At the r²SCAN level, SnCu₃ in Pmmn (D0a with b < c < a, tensile loading in the [001] direction, remaining five stress components at zero) shows a length of the most stretched Cu–Cu bond at 0% tensile strain of 2.954 Å, a length of the most stretched Cu–Cu bond at 1% tensile strain of 2.996 Å, a length of the most stretched Cu–Cu bond at 2.5% tensile strain of 3.055 Å, a length of the most stretched Cu–Cu bond at 5% tensile strain of 3.154 Å, a length of the most stretched Cu–Cu bond at 7.5% tensile strain of 3.251 Å and a length of the most stretched Cu–Cu bond at 10% tensile strain of 3.349 Å.
According to r²SCAN, the Σ3 (55-1)/(117)[1-10] asymmetric tilt grain boundary in fcc Cu (pulled along its normal at 0 K with the lateral lattice held, 53-site bicrystal 2.5 Å across at its narrowest with boundaries 13 Å apart, 450 eV cutoff, strain counted from the clean bicrystal's length) (remark: a rearranged structure's, as its atoms slid first) has a bond length of the Cu–Cu neighbors most stretched under load at peak stress of 4.75 Å, a radius of the largest empty sphere at the stress maximum, to the nearest atomic centre of 2.4 Å and a largest lateral slip between neighbouring atoms at the highest stress of 1.4 Å.